1. Nb2MnO6 [Pbcn]: r²SCAN computed least direct gap 2.10 eV
2. BeHg4Se5 [I-4]: HSE06 computed least direct gap 0.61 eV
3. Ga4HgSb4Te [R3m]: HSE06 computed least direct gap 0.57 eV
4. Ga2SrSe4 [Cccm]: HSE06 computed least direct gap 2.90 eV, computed band gap with spin-orbit coupling 2.76 eV
5. InAl3N4 [Cm]: HSE06 computed least direct gap 3.50 eV
6. Hf3SnO8 [P2]: HSEsol computed least direct gap 5.71 eV, computed band gap with spin-orbit coupling 5.59 eV, density 9.10 g/cm³, energy above competing phases 44 meV/atom
7. Cr2Ba3S6 [R-3c]: HSE06 computed least direct gap 2.18 eV, computed band gap with spin-orbit coupling 2.08 eV
8. MoHg3Mg8S12 [P1]: HSE06 computed least direct gap 1.23 eV
9. BiTlSe2 [R-3m]: r2SCANh computed least direct gap 0.83 eV, density 7.86 g/cm³, energy above competing phases -48 meV/atom
10. IrAs3 [Im-3]: HSE06 computed least direct gap 0.80 eV
11. Al2Te2Se [Cc]: HSE06 computed least direct gap 2.98 eV, computed band gap with spin-orbit coupling 2.77 eV
12. K2NiN4O12 [Cc]: HSE06 computed least direct gap 4.93 eV
13. ThB4O8 [C2/c]: HSE06 computed least direct gap 7.04 eV, density 5.97 g/cm³, energy above competing phases -5 meV/atom
14. Ga2SrO4 [P21/c]: HSE06 computed least direct gap 4.92 eV, density 4.77 g/cm³, energy above competing phases -12 meV/atom
15. defect chalcopyrite Al2HgTe4: HSE06 computed least direct gap 1.92 eV, computed band gap with spin-orbit coupling 1.63 eV
16. Ba3ZnNb2O9 [P-3m1]: HSE06 computed least direct gap 4.57 eV, computed band gap with spin-orbit coupling 4.33 eV